Q: What does DFT-r2SCAN give for neutral rhodium on the antimony site in Ba6RhSb2 (P31m, no. 157) (27-site supercell)?
A: The density of states within about 0.4 eV of the Fermi energy is 0.753 states/eV per atom.

Q: What does DFT-PBEsol give for a neutral strontium vacancy in SrMg2Sn4 (P-1, no. 2) (28-site supercell)?
A: The density of states within about 0.4 eV of the Fermi energy is 0.386 states/eV per atom.

Task: estimate the HSE03 result for MgPtPd2 (P4/mmm).
Answer: density of states within about 0.4 eV of the Fermi energy 0.636 states/eV per atom

Task: estimate the DFT-PBEsol result for Sn5Ge2Si5 (P3m1, no. 156).
Answer: density of states within about 0.4 eV of the Fermi energy 0.119 states/eV per atom

Task: estimate the optB88-vdW result for Hf2TiNi (P4/mmm).
Answer: density of states within about 0.4 eV of the Fermi energy 1.066 states/eV per atom

Task: estimate the TASK result for a chromium atom occupying an iron lattice site in MnFe3 (P63/mmc, no. 194) (1-in-18 replacement) (remark: doubtful).
Answer: density of states within about 0.4 eV of the Fermi energy 0.817 states/eV per atom, spin polarisation of the electronic states near the Fermi level -61.74 %, net μ_spin per cell 61.92 Bohr magnetons and maximum local spin moment 3.281 Bohr magnetons

Q: What does HSE03 give for neutral cobalt on the ruthenium site (8-fold site) in Ru2CoNi2Al3 (R3m, no. 160) (32-site supercell)?
A: The density of states within about 0.4 eV of the Fermi energy is 0.287 states/eV per atom, the spin polarisation of the electronic states near the Fermi level is -8.10 %, the net μ_spin per cell is 13.91 Bohr magnetons and the maximum local spin moment is 2.321 Bohr magnetons.

Task: estimate the DFT-r2SCAN result for Ru2Rh2Co5Pt (C2/m, no. 12).
Answer: density of states within about 0.4 eV of the Fermi energy 1.056 states/eV per atom, spin polarisation of the electronic states near the Fermi level -33.53 % and maximum local spin moment 2.084 Bohr magnetons

Task: estimate the HSE03+SOC result for a gold atom occupying a nickel lattice site in ordered Ba0.5Ca0.5NiSi (P4mm, no. 99) (1-in-8 replacement).
Answer: density of states within about 0.4 eV of the Fermi energy 0.546 states/eV per atom

Q: What does HSE03 give for CaPtSn (P31m, no. 157)?
A: The density of states within about 0.4 eV of the Fermi energy is 0.388 states/eV per atom.

Q: What does DFT-r2SCAN give for MgAg2TeSe4 (Imma, no. 74)?
A: The density of states within about 0.4 eV of the Fermi energy is 0.272 states/eV per atom.

Q: What does rev-vdW-DF2 give for a tin atom occupying a magnesium lattice site (next to 2 Ag, 1 Au, 5 La and 4 Mg) in Mg4La2AuAg (Amm2, no. 38) (1-in-16 replacement)?
A: The density of states within about 0.4 eV of the Fermi energy is 0.659 states/eV per atom.

Task: estimate the DFT-r2SCAN result for Fe substituting for Mo in MoCu2Al6 (P-3m1) (1 in 4).
Answer: density of states within about 0.4 eV of the Fermi energy 0.373 states/eV per atom, spin polarisation of the electronic states near the Fermi level -8.89 %, net μ_spin per cell 3.321 Bohr magnetons and maximum local spin moment 2.547 Bohr magnetons

Task: estimate the DFT-r2SCAN result for a cadmium atom occupying an indium lattice site (11-fold site) in Sc3Ni2In4 (P-6, no. 174) (1-in-12 replacement).
Answer: density of states within about 0.4 eV of the Fermi energy 0.396 states/eV per atom

Q: What does DFT-PBEsol give for β-Ti3Au?
A: The density of states within about 0.4 eV of the Fermi energy is 1.068 states/eV per atom.

Task: estimate the DFT-r2SCAN result for a neutral palladium vacancy (next to 2 Cu and 10 Pd) in Pd7Cu (Fm-3m, no. 225) (32-site supercell) (remark: doubtful).
Answer: density of states within about 0.4 eV of the Fermi energy 1.330 states/eV per atom